Simulation summary

| Crystal | Case | Theory | Remark | Log10 of the net rate per site in s⁻¹, ignoring competing reactions (250 °C) | Log10 of the net rate per site in s⁻¹, ignoring competing reactions (400 °C) | Log10 of the net rate per site in s⁻¹, ignoring competing reactions (550 °C) |
|---|---|---|---|---|---|---|
| clean (110) surface of tungsten | reaction MoCl5 → MoCl4* + Cl* at a full inhibitor layer of imidazole (bound by imidazole → C3H3N2* + ½ H2; 6.1 per nm²), less one molecule per cell,, 1.48 nm² supercell, gas pressure 10 Pa | transition-state theory on rev-vdW-DF2//r2SCAN+rVV10 | not checked against measurements; each molecule is taken to wait as the bound ion; the adsorbed precursor is ionized, so this holds only at about one per cell; the inhibitors move aside, over an unknown barrier; the product can fall back, so it assumes a further step that takes 1 s; with estimated vibrations | -3.6 | -3.0 | -2.6 |